DFT-r2SCAN gives Ti2Fe4SnC in P4/mmm, tetragonal (remark: doubtful: the cell and its end members may not have kept one structure) a TiFe2Sn–TiFe2C mixing energy (Fm-3m endmembers as reference) of 153.5 meV per atom.